VNb3O6 (P6_322) by GGA-PBEsol (remark: doubtful: the average over energy may be far from the value at the Fermi level itself, and can even change the other way) -> density of electronic states g(E) within roughly 0.4 eV on either side of the Fermi level 0.230 states/eV per atom
R-diniobium pentoxide by HSE06+D3(BJ) -> electron effective mass 0.62 m_e; vs experiment: Nb2O5 (phase not stated): electron mass 3 m_e (density-of-states)
CaAgAuSiTe3Se (P1) by HSE -> calculated lowest direct bandgap 1.748 eV, hole effective mass (harmonic mean over directions) 0.562 m_e
AgScTeSe (P2/m) by r²SCAN -> enthalpy of formation -1.1 eV per atom
Ga4Ca5Ge (P4/mmm) by HISS+SOC -> volume 25 Å³/atom
barium bismuth oxide (BaBiO3) (P-1) by vdW-DF2 -> density of electronic states g(E) within roughly 0.2 eV on either side of the Fermi level 0.057 states/eV per atom
epsilon-iron monosilicide (P2_13) by PET-OMat-S (machine-learned potential) -> softest optical mode frequency at q = 0 (negative if unstable) 207.9 cm⁻¹
TaZrTi2O8 (P422) by vdW-DF-C09 -> calculated energy band gap 0.0 eV